First-principles data

reaction Zr(N(CH3)2)3(Cp)* + H* → Zr(N(CH3)2)2(Cp)* + HN(CH3)2* on Al-terminated D023-ZrAl3(110) by r2SCAN+rVV10//rev-vdW-DF2 (remark: the same calculation in rev-vdW-DF2 missed its lab check; the saddle is only one stage's, and another may be higher; DFT didn't follow the whole path) -> activation energy relative to the separately adsorbed reactants 1.14 eV
the reaction Ru(cymene)(chd)* + O* → Ru(cyclo[C(CH(CH3)2)CHCHC(CH2)CHCH])(chd)* + OH* on Ru(0001) precovered with 7.5 O per nm², 1.59 nm² cell, chd: 1,3-cyclohexadiene, cymene: p-cymene by rev-vdW-DF2 (remark: this method missed its lab check on clean surfaces' barriers; includes a transfer of charge that depends on the cell, and is probably overstated) -> activation energy relative to the separately adsorbed reactants 1.49 eV
the reaction Al(CH3)3Cl* + Cu* → Al(CH3)2Cl* + Cu(CH3)* on Al/Cu-terminated θ-CuAl2(101) by optB88-vdW//rev-vdW-DF2 (remark: the same calculation in rev-vdW-DF2 missed its lab check; the barrier may be too low, as DFT didn't follow the whole path; a lower minimum lies just before the saddle) -> activation energy relative to the separately adsorbed reactants 0.42 eV
Ni(acac)2* + O* → Ni(acac)* + CH3C(O)2CHC(CH3)O* on Ni(111), acac: acetylacetonate by RPBE//rev-vdW-DF2 -> activation energy relative to the separately adsorbed reactants 1.34 eV
reaction NiH(tmeda)Cl* + H* → Ni(tmeda)Cl* + H2* on Al-terminated Ni2Al3(10-11), tmeda: tetramethylethylenediamine by rev-vdW-DF2 (remark: this method missed its lab check) -> activation energy relative to the separately adsorbed reactants 1.42 eV
reaction SiH4* + F* → SiH3* + HF* on Si-terminated MnP-type RhSi(011) (axes b < a < c) precovered with 10.1 F per nm², 1.58 nm² of surface per periodic cell by RPBE//rev-vdW-DF2 (remark: the surface itself rearranges; the layer rearranges into a lower form than its reference; an adsorbed state may be short-lived; it may split as it lands; the layer has a lower arrangement that the search missed; the barrier may be too high, as the path starts above the reactants' lowest state; may include a further rebuilding of the surface) -> activation energy relative to the separately adsorbed reactants 2.76 eV
reaction Ir(MeCp)(cod)* + O* → Ir(cyclo[C(CH2)CHCHCHCH])(cod)* + OH* on Ir(111) precovered with 5.0 O per nm², 1.61 nm² cell, cod: 1,5-cyclooctadiene by r2SCAN+rVV10//rev-vdW-DF2 (remark: the same calculation in rev-vdW-DF2 missed its lab check on clean surfaces' barriers) -> activation energy relative to the separately adsorbed reactants 1.56 eV
the reaction Ta(N(CH3)2)5(NH2)* + H* → Ta(N(CH3)2)4(NH2)* + HN(CH3)2* on N-terminated ε-TaN(10-11) by rev-vdW-DF2 (remark: this method missed its lab check; only an estimate, as no saddle converged) -> activation energy relative to the separately adsorbed reactants 0.49 eV
reaction MoF6* + Si* → MoF5* + SiF* on the Mo(111) surface by optB88-vdW//rev-vdW-DF2 (remark: the same calculation in rev-vdW-DF2 missed its lab check; the path may rise further; only an estimate, as no saddle converged) -> activation energy relative to the separately adsorbed reactants 0.33 eV
reaction Ti(CH3)Cl3* + Si* → Ti(CH3)Cl2* + SiCl* on Si/Ti-terminated C54-TiSi2(131) (axes a < b < c) by RPBE//rev-vdW-DF2 (remark: the barrier may be too low, as DFT didn't follow the whole path) -> activation energy relative to the separately adsorbed reactants 0.81 eV
the reaction SiH4* + F* → SiH3* + HF* on Si-terminated ZrSi2(021) (axes c < a < b) by optB88-vdW//rev-vdW-DF2 (remark: the same calculation in rev-vdW-DF2 missed its lab check; only an estimate, as no saddle converged) -> activation energy relative to the separately adsorbed reactants 1.00 eV
MoI4* + H* → MoI3* + HI* on Si-terminated Mo3Si(110) with a H precoverage of 14.8 per nm², 1.35 nm² of surface per periodic cell by rev-vdW-DF2 (remark: this method missed its lab check on clean surfaces' barriers; the layer rearranges into a higher form than its reference, and a lower one may exist; an adsorbed state may be short-lived; the barrier may be far too high, as the path may not begin at the reactant's lowest pose; only an estimate, as no saddle converged) -> activation energy relative to the separately adsorbed reactants 2.59 eV
the reaction Co(CH2CHCH2)(CO)3* + H* → Co(CO)3* + CH3CHCH2* on Co/Si-terminated CoSi2(110) by r2SCAN+rVV10//rev-vdW-DF2 (remark: the same calculation in rev-vdW-DF2 missed its lab check; an adsorbed state has a lower form, perhaps behind a barrier; the path may rise further; only an estimate, as no saddle converged) -> activation energy relative to the separately adsorbed reactants 0.33 eV
reaction Ni(tmeda)Cl2* + Al(N(CH3)2)2* → Ni(tmeda)Cl* + Al(N(CH3)2)2Cl* on Al-terminated NiAl(100), tmeda: tetramethylethylenediamine by rev-vdW-DF2 (remark: this method missed its lab check; the barrier may be far too high, as the path may not begin at the reactant's lowest pose) -> activation energy relative to the separately adsorbed reactants 1.31 eV
step in which adsorbed TiF4 and adsorbed SiCl3 react to give adsorbed TiF3 and adsorbed SiCl3F on Si/Ti-terminated Ti5Si3(0001) by RPBE//rev-vdW-DF2 (remark: the program warned about an electronic state; the barrier may be too low, as DFT didn't follow the whole path; a much lower path may exist) -> activation energy relative to the separately adsorbed reactants 1.34 eV
the reaction BH3* + Cl* → BH2* + HCl* on Rh(211) precovered with 5.6 Cl per nm², 1.07 nm² cell by rev-vdW-DF2 (remark: this method missed its lab check on clean surfaces' barriers; the layer rearranges into a higher form than its reference, and a lower one may exist) -> activation energy relative to the separately adsorbed reactants 0.74 eV, Ea,rev (from separately adsorbed products) 0.60 eV